compound; space group; case; observed; functional; remark; result
NaCl-type indium(II) telluride; -; iridium-for-indium substitution (IrIn), sublattice concentration 1/16; -; HSE06 hybrid DFT; -; DOS within ~0.4 eV of E_F 0.347 states/eV per atom
Ba2Ag3Al4Sn; C222, No. 21; indium-for-aluminum substitution (InAl) (site 3 of 3), sublattice concentration 1/12; -; MS1; -; DOS within ~0.4 eV of E_F 0.506 states/eV per atom
KBaSb; F-43m; (110) surface, 11.5 Å film; -; HSE06 hybrid DFT; -; "average nearest-neighbor distance 3.476 Å; geometric slab thickness excluding atomic radii 9.268 Å; minimum interatomic distance 3.410 Å"
Pt3Ga; -; (101) film, ~9 Å thick; -; GGA-PBEsol; -; DOS within ~0.2 eV of E_F 0.740 states/eV per atom
NiCu3(100); I4/mmm, No. 139; d_slab = 3.6 Å; -; MEAM (force field); -; surface formation energy 1.4 J m-2
YAuSi; P63mc; (11-20) surface, 4.3 Å film; -; HSE06 hybrid DFT; -; ionization potential 4.4 eV
AgAlTe2; I-42d; Be substituting for Ag, 1 in 10; undoped AgAlTe2 (chalcopyrite, I-42d): band gap = 2.27 eV (direct); HSE06+SOC; doubtful: the cells may be in different spin or electronic states, so their differences needn't come from the stated change; theoretical largest E_g near the Fermi energy 1.603 eV
Ni6ZnAl8; R-3, No. 148; cadmium-for-aluminum substitution (CdAl) (11-fold site), sublattice concentration 1/16; -; rMS-RPBEl; doubtful: it includes the strain energy of another functional's geometry; substitutional energy 1.4 eV
TbTi2Ga4(101); I4/mmm, No. 139; d_slab = 8.4 Å; -; GGA-PBEsol; -; "DOS within ~0.2 eV of E_F 1.762 states/eV per atom; spin polarization around the Fermi energy -51.18 %; largest local spin magnetic moment μ_spin 5.927 Bohr magnetons"
In2GaP2As(100); I-4m2, No. 119; d_slab = 8.2 Å; -; MVS; -; ionization potential 5.6 eV
1T-calcium diiodide; -; sheet, 2 ML; bulk CaI2 (P-3m1): band gap = 6.0 eV; evGW0@r2SCAN; -; theoretical band gap 7.3 eV
FePdSb4(010); P2_1/c, No. 14; d_slab = 6.4 Å; -; TM; doubtful: the cells may differ in a second way, such as a distortion that only some of them made, so their differences needn't come from the stated change; DOS within ~0.2 eV of E_F 0.517 states/eV per atom
Ti8Al2CN5; P-3m1, No. 164; -; -; HSEsol; -; DOS within ~0.4 eV of E_F 0.232 states/eV per atom
Ni5Ga2Sb(100); I4/mmm, No. 139; d_slab = 9.3 Å; -; rev-vdW-DF2; doubtful: the average over energy may be far from the value at the Fermi level itself, and can even change the other way; DOS within ~0.2 eV of E_F 0.627 states/eV per atom
UB2O6; C2/c; sheet, 1 layer; -; rVV10; -; orientationally averaged effective hole mass (harmonic average) 4.813 m₀
chalcopyrite magnesium silicon arsenide; -; tin-for-arsenic substitution (SnAs), Sn doping level: 5%; -; WC; -; "total spin moment per cell 1 Bohr magnetons; largest local spin magnetic moment μ_spin 0.420 Bohr magnetons"